Computed values

Crystal & Symmetry & Theory & Density of electronic states g(E) within roughly 0.4 eV on either side of the Fermi level [states/eV per atom] \\
\hline
V3S4 & P63/m & PW91 & 0.575 \\